First-principles data

Calculations on Cs adatom on free-standing graphene with a divacancy having 4 edge C atoms substituted by O with rev-vdW-DF2 on r2SCAN+rVV10 geometries (remark: the same calculation in r2SCAN+rVV10 missed its lab check) yield a binding energy (at its deepest site, against the free atom, positive if bound) of 1.86 eV, an energy relative to the free atom (at the transition state for passing through) of 3.93 eV, an energy relative to an adatom on the pristine sheet (at its deepest site) of -0.33 eV and an energy relative to an adatom on the pristine sheet (at the transition state for passing through) of 5.47 eV.
With LC-ωPBE-D3(BJ)/SMD//B3LYP-D4, we obtain for Si–Si bond cleavage in the silicon cluster model SiH2(SiH3)-SiH3 by HF with HCl in aqueous solution (direct mechanism with no adduct intermediate, 3 additional explicit waters, preformed etchant complex at 1 mol/L) (remark: this method missed its lab check; the change with temperature is unreliable) a log10 of the Eyring rate per bond in s⁻¹ (80 °C, 1 mol/L of preassociated etchant) of -9.9.
Calculations on an O atom (bonded to 2 In and 1 Ga at 1.82 to 2.11 Å) (the lower in coupling of 2 such) in a-InGaZnO4 (low density, 4.75 g/cc) (quenched structure 5, no defects) with DFT-r2SCAN (remark: such values missed their lab check; a learned potential made the glass) yield a quadrupole coupling C_Q of ¹⁷O of 3.82 MHz and a field-gradient asymmetry η of 0.64.
With PBEsol ΔSCF on r2SCAN geometries, we obtain for the As–Al complex (As_Si–Al_Si) in diamond cubic Si (charge 0, atom: Al with 3 Si at 2.41 Å and 1 As at 2.48 Å, part of the defect) (remark: such values missed their lab check, which had only other elements; one k-point can split like atoms by about 0.3 eV) a core-level Al 2p binding-energy shift (relative to Al on Si's site at charge -1) of 0.75 eV.